First-principles data

compound	case	method	remark	hole capture cross-section σ_p at 300 K via direct multiphonon emission, defect charge q = -2 before capture [cm²]
monoclinic gallium oxide	nearest-neighbor V_Ga–F_O pair, Ga site: 4-fold O coordination, mean distance 1.84 Å, O site: 3-fold Ga coordination, mean distance 1.91 Å, net moment 1 μB (q = -1) and 0 μB (q = -2), metastable geometry for q = -2	DD-r2SCAN + one-dimensional multiphonon theory with HSE06 coupling	the host also self-traps holes; from an extrapolated curve; other routes probably dominate; such values missed their lab check badly, and real capture can be far faster	1.7e-20